Computed values

gaseous BH2(NH2), name: aminoborane
functional: r2SCAN-D4//ωB97X-D3(BJ)
remark: this method's mean absolute error is over its lab check's limit
vertical ionization energy: 11.26 eV

gaseous RuCpEt(CO)2, name: dicarbonyl(cyclopentadienyl)(ethyl)ruthenium
functional: r2SCAN-D4//ωB97X-D3(BJ)
remark: not checked against measurements
vertical ionization energy: 7.96 eV
adiabatic ionization energy: 7.68 eV
adiabatic EA: 0.39 eV
anion VDE: 1.13 eV

gaseous GeClI, name: chloroiodogermylene
functional: ωB97M-V//ωB97X-D3(BJ)
vertical ionization energy: 9.51 eV

gaseous Sb(OEt)2, name: diethoxoantimony
functional: CCSD(T)//ωB97X-D3(BJ)
remark: not checked against measurements
vertical ionization energy: 7.32 eV
adiabatic ionization energy: 6.77 eV
E(neutral) − E(anion) with both at the neutral equilibrium geometry: 0.91 eV
adiabatic EA: 1.29 eV
anion VDE: 1.40 eV

gaseous SiClBrI2, name: bromochlorodiiodosilane
functional: B2GP-PLYP-D3(BJ)//ωB97X-D3(BJ)
vertical ionization energy: 9.55 eV

gaseous RuCl(CO)3, name: tricarbonylchlororuthenium
functional: CCSD(T)//ωB97X-D3(BJ)
remark: not checked against measurements
vertical ionization energy: 9.16 eV
adiabatic ionization energy: 8.01 eV
E(neutral) − E(anion) with both at the neutral equilibrium geometry: 2.65 eV
adiabatic EA: 2.93 eV
anion VDE: 3.74 eV

gaseous P(OEt)2, name: diethoxophosphorus
functional: PBE0-D3(BJ)//ωB97X-D3(BJ)
remark: not checked against measurements
vertical ionization energy: 7.45 eV
adiabatic ionization energy: 6.33 eV
E(neutral) − E(anion) with both at the neutral equilibrium geometry: 0.17 eV
adiabatic EA: 0.49 eV
anion VDE: 0.75 eV

gaseous Ir(MeCp)(C2H4)2, name: bis(ethylene)(methylcyclopentadienyl)iridium
functional: B2GP-PLYP-D3(BJ)//ωB97X-D3(BJ)
remark: not checked against measurements
vertical ionization energy: 7.41 eV
adiabatic ionization energy: 6.92 eV

gaseous W(CO)4(PH3), name: tetracarbonyl(phosphine)tungsten
functional: ωB97M-V//ωB97X-D3(BJ)
remark: not checked against measurements
vertical ionization energy: 7.57 eV
E(neutral) − E(anion) with both at the neutral equilibrium geometry: 1.49 eV
adiabatic EA: 1.69 eV
anion VDE: 2.02 eV

gaseous SiHClI2, name: chlorodiiodosilane
functional: CCSD(T)//ωB97X-D3(BJ)
vertical ionization energy: 9.68 eV

gaseous SnMe(OMe)3, name: trimethoxo(methyl)tin
functional: r2SCAN-D4//ωB97X-D3(BJ)
remark: not checked against measurements
vertical ionization energy: 8.91 eV
adiabatic ionization energy: 8.67 eV
adiabatic EA: 0.80 eV
anion VDE: 2.14 eV

gaseous Si(GeH3)Cl3, name: trichloro(germyl)silane
functional: B2GP-PLYP-D3(BJ)//ωB97X-D3(BJ)
vertical ionization energy: 10.46 eV

gaseous GaH3(AsH3), name: (arsine)trihydridogallium
functional: ωB97M-V//ωB97X-D3(BJ)
remark: not checked against measurements
vertical ionization energy: 10.31 eV
adiabatic ionization energy: 9.21 eV
adiabatic electron affinity EA_ad (anion fragments into a weakly bound complex): 0.51 eV
vertical electron detachment energy of the weakly bound anionic fragment complex: 2.56 eV

gaseous ZrF(NH2), name: amidofluorozirconium
functional: r2SCAN-D4//ωB97X-D3(BJ)
remark: not checked against measurements; a ground state's spin is unsure
vertical ionization energy: 6.75 eV
adiabatic ionization energy: 6.46 eV
E(neutral) − E(anion) with both at the neutral equilibrium geometry: 0.56 eV
adiabatic EA: 0.57 eV

gaseous CoF(OH), name: fluoro(hydroxo)cobalt
functional: r2SCAN-D4//ωB97X-D3(BJ)
remark: not checked against measurements; not a one-electron transition, so may not be a spectrum's first strong band
vertical ionization energy: 9.90 eV

gaseous InH2Et, name: ethyldihydridoindium
functional: r2SCAN-D4//ωB97X-D3(BJ)
remark: not checked against measurements
vertical ionization energy: 8.95 eV
adiabatic ionization energy: 7.95 eV
E(neutral) − E(anion) with both at the neutral equilibrium geometry: 0.28 eV
adiabatic EA: 0.57 eV
anion VDE: 1.18 eV

gaseous BeCl, name: beryllium monochloride
functional: CCSD(T)//ωB97X-D3(BJ)
remark: not checked against measurements
vertical ionization energy: 8.77 eV
adiabatic ionization energy: 8.67 eV
E(neutral) − E(anion) with both at the neutral equilibrium geometry: 1.14 eV
adiabatic EA: 1.23 eV
anion VDE: 1.38 eV

gaseous AlMe(NMe3), name: methyl(trimethylamine)aluminium
functional: CCSD(T)//ωB97X-D3(BJ)
remark: not checked against measurements
vertical ionization energy: 6.40 eV
adiabatic ionization energy: 6.02 eV

gaseous InMe2(OH), name: hydroxodimethylindium
functional: ωB97M-V//ωB97X-D3(BJ)
remark: not checked against measurements
vertical ionization energy: 9.66 eV
adiabatic ionization energy: 8.67 eV
adiabatic EA: 0.40 eV
anion VDE: 1.21 eV

gaseous SbH2(iPr), name: dihydrido(isopropyl)antimony
functional: ωB97M-V//ωB97X-D3(BJ)
remark: not checked against measurements
vertical ionization energy: 8.81 eV
adiabatic ionization energy: 8.34 eV

gaseous SeS, name: selenium monosulfide
functional: r2SCAN-D4//ωB97X-D3(BJ)
remark: not checked against measurements
vertical ionization energy: 9.31 eV
adiabatic ionization energy: 9.28 eV
E(neutral) − E(anion) with both at the neutral equilibrium geometry: 1.51 eV
anion VDE: 1.78 eV

gaseous HfCl3(acac), name: (acetylacetonato)trichlorohafnium
functional: ωB97M-V//ωB97X-D3(BJ)
remark: not checked against measurements
vertical ionization energy: 9.76 eV
adiabatic ionization energy: 9.18 eV
E(neutral) − E(anion) with both at the neutral equilibrium geometry: 1.09 eV
adiabatic EA: 1.66 eV
anion VDE: 2.12 eV

gaseous Mo(C2H4)(CO), name: carbonyl(ethylene)molybdenum
functional: ωB97M-V//ωB97X-D3(BJ)
remark: not checked against measurements; a ground state's spin is unsure
vertical ionization energy: 6.79 eV
adiabatic ionization energy: 6.26 eV
E(neutral) − E(anion) with both at the neutral equilibrium geometry: 0.61 eV
adiabatic EA: 0.71 eV
anion VDE: 0.87 eV

gaseous GeH2Et, name: ethyldihydridogermanium
functional: B2GP-PLYP-D3(BJ)//ωB97X-D3(BJ)
remark: not checked against measurements
vertical ionization energy: 7.94 eV
adiabatic ionization energy: 7.13 eV
E(neutral) − E(anion) with both at the neutral equilibrium geometry: 0.75 eV
adiabatic EA: 1.38 eV
anion VDE: 1.89 eV

gaseous ZnH, name: zinc monohydride
functional: ωB97M-V//ωB97X-D3(BJ)
remark: not checked against measurements
vertical ionization energy: 7.86 eV
adiabatic ionization energy: 7.82 eV
E(neutral) − E(anion) with both at the neutral equilibrium geometry: 0.71 eV
adiabatic EA: 0.82 eV
anion VDE: 0.93 eV

gaseous CFCl2, name: dichlorofluoromethyl radical
functional: CCSD(T)//ωB97X-D3(BJ)
remark: not checked against measurements
vertical ionization energy: 9.19 eV
E(neutral) − E(anion) with both at the neutral equilibrium geometry: 0.66 eV
anion VDE: 3.34 eV

gaseous PH2(OSiMe3), name: (trimethylsiloxy)phosphine
functional: B2GP-PLYP-D3(BJ)//ωB97X-D3(BJ)
remark: not checked against measurements
vertical ionization energy: 9.35 eV
adiabatic ionization energy: 8.22 eV

gaseous ZrF(OH)3, name: fluorotrihydroxozirconium
functional: CCSD(T)//ωB97X-D3(BJ)
remark: not checked against measurements
vertical ionization energy: 11.63 eV
adiabatic ionization energy: 10.97 eV

gaseous AgCl(C2H4), name: chloro(ethylene)silver
functional: PBE0-D3(BJ)//ωB97X-D3(BJ)
remark: not checked against measurements
vertical ionization energy: 9.44 eV
adiabatic ionization energy: 9.40 eV
E(neutral) − E(anion) with both at the neutral equilibrium geometry: 0.19 eV
adiabatic EA: 0.78 eV
anion VDE: 1.61 eV

gaseous LaCl2(OiPr), name: dichloro(isopropoxo)lanthanum
functional: r2SCAN-D4//ωB97X-D3(BJ)
remark: not checked against measurements
vertical ionization energy: 9.26 eV
adiabatic ionization energy: 8.82 eV
E(neutral) − E(anion) with both at the neutral equilibrium geometry: 1.01 eV
adiabatic EA: 1.06 eV
anion VDE: 1.19 eV

gaseous SiMe2(OH)2, name: dihydroxydimethylsilane
functional: PBE0-D3(BJ)//ωB97X-D3(BJ)
remark: not checked against measurements
vertical ionization energy: 10.26 eV
adiabatic ionization energy: 9.40 eV

gaseous MoFCl3, name: trichlorofluoromolybdenum
functional: CCSD(T)//ωB97X-D3(BJ)
remark: not checked against measurements
vertical ionization energy: 9.09 eV
adiabatic ionization energy: 8.95 eV
adiabatic EA: 2.70 eV
anion VDE: 3.60 eV